Simulation summary

Calculations on a neutral S vacancy in Nb5S2 (space group P-1) (28-atom cell) with r²SCAN yield a mean outward shift of the defect site's first shell of neighbours of -0.111 Å and a largest shift of a host atom of 0.319 Å. With r²SCAN, we obtain for a neutral vanadium-on-Cr antisite in cubic AlCr$_{4}$V (space group F-43m, cubic) (24-atom supercell) a mean outward shift of the defect site's first shell of neighbours of 0.019 Å and a largest shift of a host atom of 0.021 Å. Calculations on a neutral V vacancy (next to 1 Cr, 4 Mn and 9 V) in V4CrMn (space group P4/mmm) (24-atom cell) with r²SCAN yield a mean outward shift of the defect site's first shell of neighbours of -0.015 Å and a largest shift of a host atom of 0.080 Å. With r²SCAN, we obtain for a neutral Ga-on-Ti antisite (site 2 of 2) in hexagonal GaTi$_{4}$SiC$_{2}$ (space group P-6m2, hexagonal) (32-atom supercell) a mean outward shift of the defect site's first shell of neighbours of 0.045 Å and a largest shift of a host atom of 0.046 Å. Calculations on a neutral vacancy on the Rh sublattice (5-fold site) in tetragonal AlRh$_{3}$La$_{2}$Si$_{4}$ (space group P-4m2, tetragonal) (30-atom supercell) with r²SCAN yield a mean outward shift of the defect site's first shell of neighbours of -0.079 Å and a largest shift of a host atom of 0.419 Å. With r²SCAN, we obtain for a neutral Au-on-Ni antisite in Ni4AuGa3 (space group P4/mmm) (32-atom cell) a mean outward shift of the defect site's first shell of neighbours of 0.071 Å and a largest shift of a host atom of 0.205 Å. Calculations on a neutral vacancy on the O sublattice (next to 1 Hf and 1 Zr) in orthorhombic ZrHfLa$_{2}$O$_{7}$ (space group Imma, orthorhombic) (44-atom supercell) with HSE yield a mean outward shift of the defect site's first shell of neighbours of 0.002 Å and a largest shift of a host atom of 0.109 Å. Calculations on a neutral vacancy on the Al sublattice in tetragonal Al$_{2}$BaSi$_{2}$ (space group I4/mmm, tetragonal) (25-atom supercell) with GGA-PBEsol yield a mean outward shift of the defect site's first shell of neighbours of 0.046 Å and a largest shift of a host atom of 0.084 Å. Calculations on a neutral Se-on-Te antisite (site 3 of 6) in Bi4Sb2Se3Te6 (space group P3m1) (60-atom cell) with r2SCAN+D3(BJ) yield a mean outward shift of the defect site's first shell of neighbours of -0.053 Å and a largest shift of a host atom of 0.164 Å. Calculations on a neutral O vacancy (site 1 of 3) in K2S2O5 (space group P21/m) (36-atom cell) with r²SCAN yield a mean outward shift of the defect site's first shell of neighbours of -0.245 Å and a largest shift of a host atom of 0.251 Å. Calculations on a neutral Al-on-Ag antisite in tetragonal AlCuAgTi (space group P4mm, tetragonal) (32-atom supercell) with r²SCAN yield a mean outward shift of the defect site's first shell of neighbours of -0.029 Å and a largest shift of a host atom of 0.043 Å. Calculations on a neutral W-on-Mo antisite in cubic MoWTa$_{2}$ (space group Fm-3m, cubic) (32-atom supercell) with r²SCAN yield a mean outward shift of the defect site's first shell of neighbours of 0.007 Å and a largest shift of a host atom of 0.008 Å.